crystal  symmetry  case  method  remark  highest Γ-point phonon frequency [cm^-1]
YNiP2  I-4m2, No. 119  -  PBEsol  without LO-TO splitting  390
ZrNi2Si2  I4/mmm, No. 139  -1.5% biaxial strain in the (110) plane  GAM  without LO-TO splitting  593
PdAuNiSn  P3m1  -  HSE06  without LO-TO splitting  255
Sr2PdCu  R3m, No. 160  -2% biaxial strain in the (11-20) plane  r2SCAN  without LO-TO splitting  199